the reaction RuH2(PF3)4(g) + AlH3(N(CH3)3)(g) → RuAl(s) + N(CH3)3(g) + 4 PF3(g) + 5/2 H2(g)
functional: CCSD(T) with measured sublimation enthalpies and rev-vdW-DF2's formation energy of the solid
ΔH_298K for the reaction: 1.17 eV

reaction Sc(Me-amd)3(g) + SiH2Cl2(g) → ScSi(s) + 3 CH3NC(CH3)NCH2(g) + 3/2 H2(g) + 2 HCl(g), Me-amd: N,N'-dimethylacetamidinate
functional: ωB97M-V with measured sublimation enthalpies and rev-vdW-DF2's formation energy of the solid
remark: this method missed its lab check
ΔH_298K for the reaction: 7.93 eV

reaction Mo((CH3)3CN)2(N(CH3)2)2(g) + 2 SiH3N(CH3)2(g) → MoSi2(s) + 2 CH3C(CH2)CH3(g) + 2 CH3NCH2(g) + 4 HCN(g) + 9 H2(g)
functional: ωB97M-V with measured sublimation enthalpies and rev-vdW-DF2's formation energy of the solid
remark: this method missed its lab check
ΔH_298K for the reaction: 6.91 eV

reaction Pt(CH3)2(cod)(g) + 29 H2O2(g) → Pt(s) + 10 CO2(g) + 38 H2O(g), cod: 1,5-cyclooctadiene
functional: ωB97M-V with measured sublimation enthalpies
remark: this method missed its lab check
ΔH_298K for the reaction: -95.53 eV